Simulation summary

Mg4Au3Ge (P4/mmm), neutral Ge-on-Mg antisite (next to 8 Au and 6 Mg), 32-atom cell by TM (remark: doubtful) => D(E) averaged from about 0.4 eV below to about 0.4 eV above EF 0.283 states/eV per atom
RhCuSe4 (P2/m), (100) surface, 19.2 Å film by r²SCAN+SOC => vacuum work function 5.94 eV
Ga2In3As4Sb (R3m, #160), mercury substituting for gallium (site 2 of 2), on 1 of 8 sublattice sites by r²SCAN+D4 (remark: doubtful) => net spin magnetic moment per cell 0.365 μB, maximum local spin moment 0.039 μB
Ti5InBi2 (I4/mcm) by PBEsol => bulk modulus K 113 GPa